Compound, Symmetry, Theory, Shear modulus [GPa], Young's modulus [GPa]
tetragonal aluminum vanadate, I-4, r2SCAN+U, 13, 25
trigonal RbK2Li9Nb12O24, P-31m, DFT (r2SCAN), 105, 258
LuScO3, Pnma, DFT (r2SCAN), 88.6, 229
tetragonal Li2MgPd2, I4/mmm, DFT (r2SCAN), 30, 74
triclinic Mg4HfSn4GeF30, P1, DFT (r2SCAN), 24, 55
monoclinic ordered Cs0.5Rb0.5Hf2Zr2N5, P2/m, r2SCAN+rVV10, 99, 249
orthorhombic Nb5MoTe4, Cmmm, r2SCAN+rVV10, 33, 85
rhombohedral Co2Ga2GeSb, R3m, DFT (r2SCAN), 35, 95